Within r2SCAN, Ba2CaRuO6 (No. 225) is found to have a bare plasma frequency ωpl of 1.31 eV, a root-mean-square Fermi velocity of 1.24 ×10⁵ m/s, a figure of merit ρ0λ of 37.7 ×10⁻¹⁶ Ω m² and a current spin polarisation P of 100 %.